With r2SCAN+U+rVV10, we obtain for Ni3Tl4Cl10 (I4/mmm) an E_f of -1.1 eV atom⁻¹. With DFT (PBE), we obtain for YPtPb (P-62m) an E_f of -0.8 eV atom⁻¹. Calculations on ordered HfBr1.5Cl1.5 (P-62m) with r2SCAN+rVV10 yield an E_f of -1.8 eV atom⁻¹. Calculations on PtBe2S3 (P-4m2) with r2SCAN meta-GGA yield an E_f of -1.0 eV atom⁻¹. With r2SCAN meta-GGA, we obtain for GaPt2UGe (Cmme) an E_f of -0.8 eV atom⁻¹. Calculations on MnCa4 (P-3m1) with r2SCAN meta-GGA yield an E_f of 0.2 eV atom⁻¹. With HSE06 hybrid DFT, we obtain for AuCuI4 (P42/mcm) an E_f of -0.2 eV atom⁻¹. Calculations on Fe2K2Cs5F11 (I4mm) with r2SCAN+U yield an E_f of -2.8 eV atom⁻¹. Calculations on Ca2BC2N2(CN) (P1) with r2SCAN meta-GGA yield an E_f of -0.4 eV atom⁻¹. Calculations on MnTlO3 (P-1) with r2SCAN+U yield an E_f of -1.4 eV atom⁻¹. Calculations on CsFrTe (P-62m) with r2SCAN+rVV10 yield an E_f of -1.2 eV atom⁻¹. Calculations on Pd2TaLi (C2/m) with r2SCAN meta-GGA yield an E_f of -0.3 eV atom⁻¹. With r2SCAN meta-GGA, we obtain for Mn3S4 (P-1) an E_f of -1.0 eV atom⁻¹. With r2SCAN meta-GGA, we obtain for ZrBa2GeO6 (Fm-3m) an E_f of -3.0 eV atom⁻¹. With r2SCAN+rVV10, we obtain for Hg3Cu2S2Cl6 (P-1) an E_f of -0.6 eV atom⁻¹. With r2SCAN meta-GGA, we obtain for Li2NaP (P63/mmc) an E_f of -0.6 eV atom⁻¹. Calculations on Cu4KCsP2 (R3m) with HSE06 hybrid DFT yield an E_f of -0.3 eV atom⁻¹. Calculations on GaF3·2H2O (C2/m) with r2SCAN+rVV10 yield an E_f of -1.8 eV atom⁻¹. With r2SCAN meta-GGA, we obtain for BPSe3 (P213) an E_f of -0.1 eV atom⁻¹. Calculations on NaBiCd2Se4 (P-3m1) with r2SCAN meta-GGA yield an E_f of -0.8 eV atom⁻¹. Calculations on Ag3BO3-II with r2SCAN meta-GGA yield an E_f of -1.0 eV atom⁻¹. Calculations on CoUH (Cmcm) (non-spin-polarized) with r2SCAN meta-GGA yield an E_f of 0.0 eV atom⁻¹. With r2SCAN meta-GGA, we obtain for Fe3NaH6 (C2/m) an E_f of 0.0 eV atom⁻¹. Calculations on HoNaCs2S3 (C2/m) with r2SCAN meta-GGA yield an E_f of -1.7 eV atom⁻¹.